When monoclinic CsI4 in P21/c, monoclinic is calculated with r²SCAN+rVV10, the mean electron effective mass is 11.00 m_e.
We ran r²SCAN+U on Sr2MnGaO5 in Fmmm and found that its mean electron effective mass is 0.58 m_e.
We ran r²SCAN+rVV10 on monoclinic Ta2OCl8 in C2/m, monoclinic and found that its mean electron effective mass is 4.10 m_e.
We ran r²SCAN+rVV10 on monoclinic LuICl2 in C2/m, monoclinic and found that its mean electron effective mass is 0.88 m_e.
We ran r2SCAN on hexagonal AgCuO2 in P63/mmc, hexagonal and found that its mean electron effective mass is 0.84 m_e.
When tetragonal CsRb2ZnCl5 in I4/mcm, tetragonal is calculated with r²SCAN+rVV10, the mean electron effective mass is 0.47 m_e.
We ran r²SCAN+rVV10 on tetragonal CsK2TaTe4 in I-42m, tetragonal and found that its mean electron effective mass is 0.85 m_e.
When trigonal Sm2O2(CN2) in P-3m1, trigonal is calculated with r2SCAN, the mean electron effective mass is 0.86 m_e.